We ran r2SCAN+rVV10 on titanium-doped Hf0.5Zr0.5O2 in the polar Pca2_1 phase, Ti on 18.8% of cation sites (stress-free, one quasi-random Hf13Zr13Ti6O64 cell, single domain, axis 1 the long one and 3 along the polarization as counted from fluorite) (remark: not checked against measurements) and found that its piezoelectric constant e33 is -2.70 C/m², its piezoelectric constant e31 is -4.65 C/m², its piezoelectric constant e32 is -3.07 C/m², its piezoelectric constant e15 is -0.88 C/m² and its piezoelectric constant e24 is 0.63 C/m².
When titanium-doped Hf0.5Zr0.5O2 in the polar Pca2_1 phase, Ti on 3.12% of cation sites (stress-free, one quasi-random Zr16Hf15TiO64 cell, single domain, axis 1 the long one and 3 along the polarization as counted from fluorite) is calculated with LDA (remark: not checked against measurements), the piezoelectric constant e33 is -1.66 C/m², the piezoelectric constant e31 is -1.42 C/m², the piezoelectric constant e32 is -1.63 C/m², the piezoelectric constant e15 is -0.23 C/m² and the piezoelectric constant e24 is 0.77 C/m².
When gallium- and scandium-doped Pca2_1 ZrO2 with the two dopants on 3.12% and 3.12% of the cation sites respectively and 1.56% of the O sites vacant for charge compensation (stress-free, one quasi-random Zr30GaScO63 cell, single domain, axis 1 the long one and 3 along the polarization as counted from fluorite) is calculated with HSE (remark: not checked against measurements), the piezoelectric constant e33 is -1.13 C/m², the piezoelectric constant e31 is -1.77 C/m², the piezoelectric constant e32 is -1.64 C/m², the piezoelectric constant e15 is -0.27 C/m² and the piezoelectric constant e24 is 0.69 C/m².
When w-GaN with mutually compensating cation and nitrogen vacancies (2.08% and 2.08% of the respective sublattices) (stress-free, Ga47N47 cell, single domain) is calculated with r2SCAN+rVV10 (remark: not checked against measurements), the piezoelectric constant e33 is 0.76 C/m², the piezoelectric constant e31 is -0.49 C/m², the piezoelectric constant e15 is -0.31 C/m² and the piezoelectric constant e31,f of a clamped film is -0.68 C/m².
We ran HSE on polar orthorhombic (Pca21) HfO2 with Mg on 9.38% of the cation sites and compensating vacancies on 4.69% of the O sites (stress-free, one quasi-random Hf29Mg3O61 cell, single domain, axis 1 the long one and 3 along the polarization as counted from fluorite) (remark: not checked against measurements; functionals disagree widely) and found that its piezoelectric constant e33 is -0.71 C/m².
When wurtzite AlN with Be on 8.33% of the cation sites and O on 8.33% of the anion sites (stress-free, one quasi-random Al44Be4N44O4 cell, single domain) is calculated with LDA (remark: not checked against measurements), the piezoelectric constant e33 is 1.81 C/m², the piezoelectric constant e31 is -0.33 C/m², the piezoelectric constant e15 is -0.25 C/m² and the piezoelectric constant e31,f of a clamped film is -0.83 C/m².
We ran LDA on wurtzite GaN with 25% Sr and 25% Ge on the cation sublattice (stress-free, one quasi-random Ga24Sr12Ge12N48 cell, single domain) (remark: not checked against measurements; the gap is narrow, which makes responses unsure) and found that its piezoelectric constant e33 is 0.91 C/m², its piezoelectric constant e31 is -0.30 C/m², its piezoelectric constant e15 is -0.22 C/m² and its piezoelectric constant e31,f of a clamped film is -0.65 C/m².
When wurtzite Al0.67Sc0.33N with Ga on 8.33% of the cation sites ((0001) film at +2% biaxial strain, one quasi-random Al28Sc16Ga4N48 cell, single domain) is calculated with r²SCAN (remark: not checked against measurements), the piezoelectric constant e33 is 3.10 C/m², the piezoelectric constant e31 is -0.65 C/m², the piezoelectric constant e15 is -0.11 C/m² and the piezoelectric constant e31,f of a clamped film is -2.95 C/m².
When wurtzite AlN:Mg,Hf (12.5 cation% Mg, 12.5 cation% Hf, substituted as whole cation columns along c) (stress-free, Al36Mg6Hf6N48 cell, single domain) is calculated with LDA (remark: not checked against measurements), the piezoelectric constant e33 is 2.22 C/m², the piezoelectric constant e31 is -0.78 C/m², the piezoelectric constant e15 is -0.31 C/m² and the piezoelectric constant e31,f of a clamped film is -1.76 C/m².
When polar orthorhombic ZrO2 (space group Pca2_1) with compensating V_O on 1.56% of O sites and Al on 6.25% of cation sites, the dopants filling adjacent cation planes normal to the b axis in turn (stress-free, Zr30Al2O63 cell, single domain, axis 1 the long one and 3 along the polarization as counted from fluorite) is calculated with GGA-PBEsol (remark: not checked against measurements), the piezoelectric constant e33 is -1.76 C/m², the piezoelectric constant e31 is -1.72 C/m², the piezoelectric constant e32 is -1.81 C/m², the piezoelectric constant e15 is -0.22 C/m² and the piezoelectric constant e24 is 0.90 C/m².
When wurtzite-structure AlN with 41.7% of its cation sites occupied by Sc ((0001) film at +1% biaxial strain, one quasi-random Al28Sc20N48 cell, single domain) is calculated with r2SCAN+rVV10 (remark: not checked against measurements; functionals disagree widely), the piezoelectric constant e33 is 3.39 C/m².
We ran GGA-PBEsol on Pca2₁ ZrO2 with 6.25% Sr on cation sites, compensated by vacancies on 3.12% of O sites ((001) film at +2% biaxial strain, one quasi-random Zr30Sr2O62 cell, single domain, axis 1 the long one and 3 along the polarization as counted from fluorite) (remark: not checked against measurements) and found that its piezoelectric constant e33 is -2.00 C/m², its piezoelectric constant e31 is -2.42 C/m², its piezoelectric constant e32 is -2.28 C/m², its piezoelectric constant e15 is -0.67 C/m² and its piezoelectric constant e24 is 0.41 C/m².
We ran LDA on polar orthorhombic (Pca21) ZrO2 with Sr on 3.12% of the cation sites and compensating vacancies on 1.56% of the O sites ((111) film at +1% biaxial strain, one quasi-random Zr31SrO63 cell, single domain, axis 1 the long one and 3 along the polarization as counted from fluorite) (remark: not checked against measurements) and found that its piezoelectric constant e33 is -1.54 C/m², its piezoelectric constant e31 is -1.11 C/m², its piezoelectric constant e32 is -1.76 C/m², its piezoelectric constant e15 is -0.19 C/m² and its piezoelectric constant e24 is 0.72 C/m².
When wurtzite AlN with Nd on 16.7% of the cation sites (stress-free, one quasi-random Al40Nd8N48 cell, single domain) is calculated with GGA-PBEsol (remark: not checked against measurements), the piezoelectric constant e33 is 1.47 C/m², the piezoelectric constant e31 is -0.67 C/m², the piezoelectric constant e15 is -0.50 C/m² and the piezoelectric constant e31,f of a clamped film is -1.23 C/m².
We ran GGA-PBEsol on wurtzite AlN with 4.17% In and 4.17% Lu on the cation sublattice (stress-free, one quasi-random Al44In2Lu2N48 cell, single domain) (remark: not checked against measurements) and found that its piezoelectric constant e33 is 1.62 C/m², its piezoelectric constant e31 is -0.65 C/m², its piezoelectric constant e15 is -0.34 C/m² and its piezoelectric constant e31,f of a clamped film is -1.20 C/m².
When wz-AlN with B on 16.7% of all cation sites, ordered into alternate cation layers along c (stress-free, Al40B8N48 cell, single domain) is calculated with r2SCAN+rVV10 (remark: not checked against measurements), the piezoelectric constant e33 is 1.54 C/m², the piezoelectric constant e31 is -0.44 C/m², the piezoelectric constant e15 is -0.20 C/m² and the piezoelectric constant e31,f of a clamped film is -0.87 C/m².
We ran LDA on wurtzite-structure AlN with 41.7% of its cation sites occupied by Sc (stress-free, one quasi-random Al28Sc20N48 cell, single domain) (remark: functionals disagree widely) and found that its piezoelectric constant e33 is 3.52 C/m².